Simulation summary

When Co5Pd3 (space group R3m) is calculated with MEAM (force field) (remark: without LO-TO splitting), the top zone-centre optical mode is 316 cm⁻¹. We ran PBEsol on PtNiO2(11-20) (space group R-3m) (d_slab = 8.5 Å) (remark: not the ground state) and found that its magnetic moment per atom is 0.2 μB/atom. We ran N12 on MgZr6Sn (space group P-6m2) and found that its near-Fermi-level density of states (DOS, window half-width ≈ 0.4 eV) is 0.963 states/eV per atom. When SrMgZn2F8(100) (space group Cmmm) (d_slab = 10.1 Å) is calculated with PET-MAD-S 1.6 (machine-learned potential), the surface formation energy is 0.7 J m⁻². We ran PBEsol on UPbO4 (space group Pbcm) and found that its computed max. energy gap near E_F is 1.448 eV and its computed E_gap (HOMO-LUMO) is 1.448 eV. When InAu3Sn (space group Pmmn) is calculated with r2SCAN, the cell volume per atom is 21 Å³/atom. When F_O in NaBa3BiO6 (space group R-3c) (1/24 substitution) is calculated with r2SCAN+D3(BJ)-ATM, the substitutional energy is -1.4 eV. When neutral V_Rh in IrRh2CoO8 (space group Cmmm) (24-atom simulation cell) is calculated with HSEsol (remark: doubtful), the net spin magnetic moment per cell is 5 μ_B. When a sheet of TaMoSe3Te (space group Cm) (thickness 1 layer) is calculated with rVV10, the heat of formation is -0.5 eV/atom. We ran HSE06 on the (100) surface of LiAg3Cl4 (space group I-42m) (14.5 Å film) and found that its VBM depth below vacuum is 8.2 eV. When BaSnBi2 (space group Cmcm) is calculated with r2SCAN, the heat of formation is -0.5 eV/atom. When Rh4NiIn5(110) (space group P4/mmm) (d_slab = 8.8 Å) is calculated with r2SCAN, the near-Fermi-level density of states (DOS, window half-width ≈ 0.2 eV) is 0.525 states/eV per atom. When ordered Hf0.8Zr0.2C(110) (space group I4/mmm) (d_slab = 6.9 Å) is calculated with PBEsol, the surface formation energy is 2.0 J m⁻². We ran HSE06 on neutral V_Ru in Zr2RuGa3 (space group P6_3/mmc) (36-site supercell, all Δμ = 0 relative to the elemental phases) (remark: doubtful: it includes the strain energy of another functional's geometry) and found that its E_form is 2.9 eV. We ran PBEsol on Cd_In in Co3InN (space group Pm-3m) (1/7 substitution) and found that its near-Fermi-level density of states (DOS, window half-width ≈ 0.4 eV) is 0.821 states/eV per atom, its spin polarization around the Fermi energy is -34.70 %, its net spin magnetic moment per cell is 18.19 μ_B and its highest spin moment of any atom is 0.869 μ_B. When Mn_Cd in chalcopyrite cadmium germanium diarsenide (1/8 substitution) is calculated with PBEsol, the net spin magnetic moment per cell is 4.924 μ_B and the highest spin moment of any atom is 3.960 μ_B.